Computed values

formula  system  functional  remark  Hf 4f7/2 binding energy shift relative to the substrate peak [eV]  Hf 4f7/2 CLS in the initial-state approximation, relative to the substrate peak [eV]  Hf 4f7/2 final-state shift vs. the substrate line [eV]
a-HfO₂ functionalized with OH at 6.7 groups/nm²  surface Hf atom (bonded to 6 O, and to Cl of the adsorbate; 1.4 Å below the adsorbate-free surface's top heavy atom) beside reacted HCl (split into Cl (on Hf) and H (on O)), 0.84 nm⁻² coverage  r2SCAN ΔSCF on r2SCAN+rVV10 geometries  its lab check passed, but had no case like this; one small patch, and a learned potential made the glass; other products may be lower; less sure for a transition metal in a compound  1.00  0.73  0.27